First-principles data

When ordered Cs0.5Rb0.5PbI3 [P4/mmm] is calculated with DFT-LDA (remark: doubtful: it includes the strain energy of another functional's geometry), the E_f is -1.2 eV/atom.